First-principles data

[DFT-HSE06] Ba3Ga2Ge2 (Immm), (010) surface, 10.0 Å film: calculated energy gap = 0.0 eV
[DFT (LDA)] (0 0 1)-oriented RuAl2 surface (Fddd), slab thickness = 8.8 Å: electron work function = 4.5 eV
[DFT-HSE06] YIr2GaSi (P4/nmm), (100) surface, 10.2 Å film: calculated energy gap = 0.0 eV
[DFT-r2SCAN] ScAgSnS3 (Cmcm) (remark: doubtful: it includes the strain energy of another functional's geometry): E_form = -1.1 eV per atom
[DFT-r2SCAN] Ga6P5As (P31m): conduction-band effective mass = 0.18 m₀
[DFT-PBEsol] WTiC2 (P31m): bulk elastic modulus = 254 GPa
[HISS] (1 0 1)-oriented Sc3Pt2In surface (P4/mmm), slab thickness = 9.4 Å: density of states N(E) averaged over approximately EF ± 0.2 eV = 0.419 states/eV per atom
[DFT-HSE06] GeSiS3 (P21/c), sheet, 1-layer-thick film: electron affinity χ = 3.1 eV
[DFT-HSE06] niobium dioxyfluoride (Imma): a = 5.607 angstrom, lattice constant b = 7.613 angstrom, cell length c = 5.626 angstrom, theoretical density = 3.980 g/cc, average distance from each atom to its closest neighbor = 1.940 angstrom, mean interatomic distance between niobium and its 6 nearest neighbouring atoms = 1.963 angstrom; vs expt.: NbO2F (cubic, Pm-3m): density 4 g/cm³ (298 K)
[DFT (LDA)] ScCuOS (R-3m): conduction-band effective mass = 1.30 m₀
[mBEEF] (1 1 0)-oriented copper(III) oxide surface (Fdd2), slab thickness = 7.5 Å (remark: doubtful: it includes the strain energy of another functional's geometry): γ_surf = 0.9 J/m2
[GFN1-xTB (tight binding)] niobium diselenide (P-6m2): density of states N(E) averaged over approximately EF ± 0.4 eV = 1.120 states/eV per atom
[LAK] CuGa5 (I4/mcm), Ni_Cu, 1 out of 4: density of states N(E) averaged over approximately EF ± 0.4 eV = 0.252 states/eV per atom
[vdW-DF3-opt1] Zr6InAl (Pm-3), Ge_Al, 1 out of 4: substitution energy E_sub = -0.5 eV
[DFT-r2SCAN] (1 0 0)-oriented La2Sc2Bi2P surface (I4/mmm), slab thickness = 7.3 Å: γ_surf = 0.8 J/m2
[DFT-HSE06] HfZr2Zn3 (P4/mmm): calculated energy gap = 0.0 eV